Simulation summary

1. Rh8Ni (space group I4/mmm), at 4 GPa: PBEsol+DMFT largest paramagnetic-state d-shell local moment at long times 0.188 μ_B, largest instantaneous d-shell moment m_inst 1.319 μ_B, m*/m_band 1.293
2. AlCaGaPt2 (space group P4/nmm): PET-MAD-S 1.6 (machine-learned potential) elastic stiffness coefficient c44 37.35 GPa, Poisson's ratio from the Hill-averaged bulk and shear moduli 0.369, polycrystalline longitudinal sound velocity 3.833 km/s, transverse wave speed cT in a polycrystalline solid 1.745 km/s, θD from the mean sound velocity 220.9 K
3. Cu3PdSr4 (space group Pmm2): r²SCAN DOS within ~0.2 eV of EF 0.463 states/eV per atom
4. LuV2 (space group P6/mmm): HSE06 theoretical VBM–CBM gap 0.00 eV
5. Al2N8Sc3Y3 (space group R3m): PBEsol elastic stiffness coefficient c44 127.5 GPa, Poisson's ratio from the Hill-averaged bulk and shear moduli 0.242, polycrystalline longitudinal sound velocity 8.448 km/s, transverse wave speed cT in a polycrystalline solid 4.926 km/s, θD from the mean sound velocity 718.4 K
6. Al3NiPt2 (space group P-4m2), pressure: 12 GPa: PBEsol DOS within ~0.2 eV of EF 0.469 states/eV per atom
7. CdCu2In2Se5 (space group Cm), -1.6% biaxial strain parallel to (001): r²SCAN atomic volume 25.1 Å³/atom
8. N (space group Immm), pressure: 3 GPa: TASK electron band mass 1.57 mₑ